Calculated properties

hexagonal molybdenum phosphide ((0001) plane strained biaxially by -3%, remaining dimensions unchanged) was studied in DFT-PBEsol, where its electronic DOS in a window of about ±0.2 eV centered on the Fermi energy equals 0.339 states/eV per atom, its average Fermi velocity equals 6.957 10⁵ m/s, its elastic strain energy equals 43.02 meV/atom and its average in-plane stress (σ$_{xx}$ + σ$_{yy}$)/2 (tensile > 0) equals -17.11 GPa.